Formula  Space group  Theory  Result
RbLa₂TlSe₄  P-6m2, #187  rMS-RPBEl  formation energy -1.62 eV/atom
NaLa₂O₃H  Immm, #71  DFT (r2SCAN)  electron effective mass 0.87 m_e